r2SCAN+rVV10 run on fully passivated Si(100)-2×1 with one OH on each dimer atom along one side of the row and one H on each along the other, band of the rock of CH3 bonded to C (mixed with the N-C stretch of CH2 bonded to C and N; the 2nd highest in wavenumber of 3 such; 3 modes per cell) at the reacting site after the step O-H* + Hf(NEtMe)4 → O-Hf(NEtMe)3* + HNEtMe, 1.2 nm² per periodic cell (remark: the product may have lower forms) finished: portion of the band attributable to the stated motion = 23 %